Simulation summary

compound  space group  method  calculated smallest direct gap [eV]
NiPdAg2O4  P2/m  HSE  1.480